DFT results

A neutral Si$_{\mathrm{i}}$ center in BaSc$_4$Si$_3$ (P4/mmm) (32-atom cell, from the pure elements) was studied in PET-OMAD-S (machine-learned potential), where its formation energy equals -1.12 eV.
Within PBEsol, a neutral K vacancy in K2NiF4 (Fmmm) (28-atom cell, from the pure elements) is found to have a formation energy of 3.93 eV.
A neutral P$_{\mathrm{Ga}}$ center (site 4 of 4) in In$_2$Ga$_4$PSb$_5$ (Pm) (24-atom cell, from the pure elements) was studied in PET-OMat-S (machine-learned potential), where its formation energy equals 1.58 eV.
Within PBE+D3, a neutral V$_{\mathrm{As}}$ center (6-fold site) in As$_2$S$_3$ (C2/m) (30-atom cell, As-rich) (remark: doubtful: it includes the strain energy of another functional's geometry) is found to have a formation energy of 2.32 eV.
Within PET-MAD-S 1.6 (machine-learned potential), a neutral H$_{\mathrm{i}}$ center in Ru$_2$B$_3$ (P6$_3$/mmc) (40-atom cell, Ru-rich) is found to have a formation energy of 1.35 eV.
A neutral V$_{\mathrm{N}}$ center (next to 2 Hf, 2 Ti and 2 Zr) in Hf$_2$ZrTi$_2$N$_5$ (C2/m) (30-atom cell, from the pure elements) was studied in PBEsol, where its formation energy equals 3.19 eV.
A neutral V$_{\mathrm{Ir}}$ center in TiIrO$_4$ (Cmmm) (24-atom cell, from the pure elements) was studied in PW91 (remark: doubtful: it includes the strain energy of another functional's geometry), where its formation energy equals 3.17 eV.
Within PBEsol, a neutral V$_{\mathrm{Zn}}$ center in Pt$_2$AgZn (Pmmm) (under +1% of biaxial strain in the (100) plane ({100} on the underlying tetragonal axes), 32-atom cell, from the pure elements) is found to have a formation energy of 2.66 eV.
A neutral O vacancy in CdO (P42/mnm) (32-atom cell, O-rich) was studied in PBEsol, where its formation energy equals 2.40 eV.
A neutral V$_{\mathrm{O}}$ center (next to 3 Mg and 3 Zn) in Mg$_3$ZnO$_4$ (R$\bar{3}$m) (32-atom cell, from the pure elements) was studied in AM05 (remark: doubtful: it includes the strain energy of another functional's geometry), where its formation energy equals 5.39 eV.
A neutral V$_{\mathrm{Ga}}$ center (site 2 of 3) in Ga$_3$Al$_3$P$_2$As$_4$ (P3m1) (36-atom cell, from the pure elements) was studied in LDA (remark: doubtful: it includes the strain energy of another functional's geometry), where its formation energy equals 3.45 eV.
Within PBEsol, a neutral V$_{\mathrm{Ti}}$ center (11-fold site) in Ti$_5$Ga$_4$ (P6$_3$/mcm) (36-atom cell, Ga-rich) is found to have a formation energy of 0.74 eV.
Within LDA, a neutral V$_{\mathrm{Si}}$ center (site 2 of 2) in MoSiC$_2$ (P3m1) (32-atom cell, from the pure elements) (remark: doubtful: it includes the strain energy of another functional's geometry) is found to have a formation energy of 6.59 eV.
A neutral Ge vacancy in GeSi2N4 (P21/m) (28-atom cell, from the pure elements) was studied in PBEsol, where its formation energy equals 9.48 eV.
Within PBE+D3(BJ), a neutral V$_{\mathrm{C}}$ center in LiCH$_3$S$_3$ (Pna2$_1$) (64-atom cell, from the pure elements) is found to have a formation energy of -0.34 eV.
Within BLYP, a neutral V$_{\mathrm{Ge}}$ center (next to 4 Hf, 2 Si and 2 Ti) in HfTiSi$_3$Ge (Cm) (24-atom cell, from the pure elements) (remark: doubtful: it includes the strain energy of another functional's geometry) is found to have a formation energy of -0.28 eV.
A neutral Se vacancy in NaCuSe (P4/nmm) (24-atom cell, from the pure elements) was studied in RPBE (remark: doubtful: it includes the strain energy of another functional's geometry), where its formation energy equals 2.76 eV.
Within MACE-MPA-0 (machine-learned potential), a neutral V$_{\mathrm{Se}}$ center (site 1 of 3) in NbMoSSe$_3$ (P3m1) (24-atom cell, from the pure elements) (remark: doubtful: it includes the strain energy of another functional's geometry) is found to have a formation energy of 2.28 eV.
A neutral Au-on-Sn antisite in Au5Sn (R32) (24-atom cell, Sn-rich) was studied in LDA (remark: doubtful: it includes the strain energy of another functional's geometry), where its formation energy equals 0.97 eV.
Within PBEsol, a neutral V$_{\mathrm{N}}$ center in chalcopyrite MgSiN$_2$ (I$\bar{4}$2d) (32-atom cell, from the pure elements) is found to have a formation energy of 5.45 eV.
A neutral Fe vacancy in NaFeAs (P4/nmm) (24-atom cell, from the pure elements) was studied in r2SCAN+rVV10 (remark: doubtful: it includes the strain energy of another functional's geometry), where its formation energy equals 0.16 eV.
Within r2SCAN, a neutral Pt-on-Pd antisite in Pt3PdGeSi3 (Pm) (32-atom cell, from the pure elements) (remark: doubtful: it includes the strain energy of another functional's geometry) is found to have a formation energy of -0.26 eV.
A neutral V$_{\mathrm{As}}$ center (next to 1 Ga and 3 In) in InGa$_2$Al$_2$As$_5$ (Cm) (30-atom cell, from the pure elements) was studied in MACE-MPA-0 (machine-learned potential), where its formation energy equals 1.26 eV.
Within PBEsol, a neutral V$_{\mathrm{Zn}}$ center (site 2 of 5) in Zn$_5$S$_2$Te$_3$ (Cm) (30-atom cell, from the pure elements) is found to have a formation energy of 1.68 eV.